Simulation summary

formula & system & theory & Au-L bond length in the reactant (L = leaving ligand, bound through N) [Å] & Σ(Wiberg-Mayer bond orders) to the leaving ligand & relaxed bond stiffness (inverse compliance) of the bond being cleaved [N/m] & total Bader charge of the departing ligand in the reactant complex [e] & D$_e$ (frozen fragment geometries) [kJ mol⁻¹] \\
\hline
gas-phase reaction AuMe3(py) → AuMe3 + pyridine & py: pyridine & PBE0-D3(BJ) & 2.153 & 0.24 & 129 & 0.18 & 141 \\